compound, functional, shortest distance to an Pt atom at the most stable adsorption site [Å], height above the topmost atom of the clean surface at the most stable adsorption site [Å], net Bader charge at the lowest-energy adsorption site [e], "abs(μ_spin) on the adatom (Hirshfeld, lowest site) [Bohr magnetons]"
single Bi atom adsorbed on Pt(100), r²SCAN+rVV10, 2.72, 1.90, 0.77, 0.00